Calculated properties

AlFe₃C [R3̄m] was studied in r2SCAN, where its ρ equals 6.19 g/cm^3, its E_compound − E_competing phases equals 119 meV atom⁻¹, its E_coh equals 5.07 eV/atom and its total density of states (TDOS) at E_F equals 0.64 per eV per atom. MgS [F-43m] was studied in r2SCAN+rVV10, where its splitting between the lowest and next conduction bands at the conduction band minimum equals 4.45 eV, its minimum splitting between the top two valence bands near the VBM equals 0.00 eV, its hole effective mass in the lightest direction equals 1.55 m0, its largest principal effective mass of holes equals 1.55 m0, its splitting between the spin-up and spin-down valence band maxima equals 0.00 eV and its separation ΔE between the top valence band and the next lower band at the hole band edge equals 0.00 eV. Within r2SCAN, Pd₃Na₂O₄ [Immm] is found to have an ε_elec from r2SCAN of 7.84. Within HSE06, Rb₂SiAs₂ [Ibam] is found to have a calculated E_gap of 1.7 eV. Within r2SCAN+U, SnNi₃Zn₄Mg₂₄O₃₂ [I4/mmm] is found to have an average volume per atom of 10 Å³/atom. Tl2Ag2TiS4 [P42/mcm] was studied in r2SCAN+rVV10, where its enthalpy of formation equals -0.7 eV/atom. Within RPBE, GaRh₃(112) surface [I4/mmm] is found to have a hydrogen adsorption energy calculated with the RPBE functional of -0.369 eV. Within PBEsol, Ga₂AsSe [P4/mmm] is found to have an average volume per atom of 19 Å³/atom.